Calculated properties

formula  space group  method  result  observed
FeB-type AgYb  -  DFT (r2SCAN)  crystallographic density Dx 9.26 g/cm3; energy relative to competing phases -33 meV atom⁻¹; E_coh 2.79 eV atom⁻¹; N(EF) 0.79 per eV per atom  density 8.75 g/cm³ (low-temperature form, FeB type, X-ray density, X-ray diffraction)
Ag7F5  P-1  hybrid DFT (HSE06)  crystallographic density Dx 7.53 g/cm3; energy relative to competing phases 37 meV atom⁻¹  -